Computed values

crystal & symmetry & system & method & remark & formation enthalpy [eV] \\
\hline
Mg5In & P-62m, No. 189 & neutral vacant magnesium site (next to 3 In and 9 Mg), 36-atom simulation cell, Mg-rich chemical potentials & LAK & doubtful: it includes the strain energy of another functional's geometry & 0.45 \\